First-principles data

DFT-PBE run on Hf₂Mg₂O₁₀TiZr [Cm, no. 8] (remark: doubtful: it includes the strain energy of another functional's geometry) finished: alloy formation enthalpy from the Amm2 parent compounds MgHfTiO₅ and MgHfZrO₅ = 3.234 meV/atom